When the (100) surface plane of gamma-Ca2SiO4 (space group Pnma) is calculated with DFT-r2SCAN, the E_vac − E_VBM is 4.5 eV.

When the (121) surface plane of orthorhombic perovskite LaInO3 is calculated with DFT-r2SCAN, the E_vac − E_VBM is 6.0 eV.

When the (001) surface plane of In3SbSe6 (space group C2/m) is calculated with r²SCAN+rVV10, the E_vac − E_VBM is 5.5 eV.

When the (010) surface plane of magnesium cadmium sulfide (MgCd3S4) (space group Pmn2_1) is calculated with DFT-r2SCAN, the E_vac − E_VBM is 6.4 eV.

We ran DFT-r2SCAN on the (20-1) surface plane of aluminum titanium oxide (Al4TiO8) (space group C2/m) and found that its E_vac − E_VBM is 8.4 eV.

When the (110) surface of RaVSe3 (space group Cmc21) is calculated with DFT-r2SCAN, the E_vac − E_VBM is 4.0 eV.

When the (110) surface plane of gallium telluride (Ga2Te5) (space group I4/m) is calculated with r²SCAN+rVV10, the E_vac − E_VBM is 5.2 eV.

When the (110) surface plane of indium lead selenide (In2PbSe) (space group I-42d) is calculated with r²SCAN+rVV10, the E_vac − E_VBM is 4.4 eV.

We ran DFT-r2SCAN on the (100) surface plane of Cu2HgGeTe2Se2 (space group C2) and found that its E_vac − E_VBM is 4.8 eV.

We ran DFT-r2SCAN on the (001) surface of Sr2AuN (space group Cmcm) and found that its E_vac − E_VBM is 2.9 eV.

We ran DFT-r2SCAN on the (001) surface plane of Ac2GeO5 (space group Pnma) and found that its E_vac − E_VBM is 3.9 eV.

When the (11-20) surface plane of ZnAlAsS (space group R3m) is calculated with r²SCAN+rVV10, the E_vac − E_VBM is 5.8 eV.

We ran DFT-r2SCAN on the (311) surface plane of pyrite-type PbO2 and found that its E_vac − E_VBM is 6.7 eV.

We ran r²SCAN+U on the (121) surface of YCrGeO5 (space group Pbam) and found that its E_vac − E_VBM is 5.5 eV.

When the (100) surface plane of Cu2HgSiSe2S2 (space group C2) is calculated with DFT-r2SCAN, the E_vac − E_VBM is 5.0 eV.

When the (11-20) surface of CdAl4P4Se (space group R3m) is calculated with DFT-r2SCAN, the E_vac − E_VBM is 5.8 eV.

When the (001) surface plane of NbO(AsO4) (space group P4/n) is calculated with r²SCAN+rVV10, the E_vac − E_VBM is 9.3 eV.

We ran DFT-r2SCAN on the (100) surface plane of Mg2PN3 (space group Cmc2_1) and found that its E_vac − E_VBM is 3.8 eV.

We ran r²SCAN+rVV10 on the (110) surface plane of potassium tin sulfide (K2Sn2S5) (space group C2/c) and found that its E_vac − E_VBM is 5.4 eV.

When the (0001) surface plane of ilmenite-type MgSnO3 is calculated with r²SCAN+rVV10, the E_vac − E_VBM is 6.2 eV.

We ran DFT-r2SCAN on the (110) surface plane of potassium indium selenide (KInSe2) (space group I-42d) and found that its E_vac − E_VBM is 5.4 eV.

We ran DFT-r2SCAN on the (111) surface of CuPtO2 (space group Pmna) and found that its E_vac − E_VBM is 5.6 eV.

We ran DFT-r2SCAN on the (110) surface plane of chalcopyrite MgSiAs2 and found that its E_vac − E_VBM is 5.5 eV.

When the (100) surface plane of potassium magnesium tin telluride (K2MgSnTe4) (space group I-42m) is calculated with r²SCAN+rVV10, the E_vac − E_VBM is 5.7 eV.